Simulation summary

compound; case; functional; remark; result
clean monoclinic HfO2(001); ordered monolayer of the thiol C12H26S (R-SH → RS* + H*, R = dodecyl, H* on a surface anion); rev-vdW-DF2; "not checked against measurements; a small difference, which magnifies errors; at one density or more, includes a rearrangement of the surface"; ΔE_rxn per additional molecule for a coverage change from 2.53 to 3.79 nm⁻² (exothermic if negative) -2.5 eV
bare α-Al2O3(0001); ordered monolayer of the carboxylic acid C5H10O2 (R-COOH → RCOO* + H*, R = butyl, H* on a surface anion); BEEF-vdW on rev-vdW-DF2 geometries; "not checked against measurements; a small difference, which magnifies errors; at one density or more, a surface atom has sunk, which raises the work function, and another form may be as low"; "ΔE_rxn per additional molecule for a coverage change from 2.56 to 3.41 nm⁻² (exothermic if negative) -2.0 eV; ΔE_rxn per additional molecule for a coverage change from 3.41 to 5.11 nm⁻² (exothermic if negative) -2.2 eV"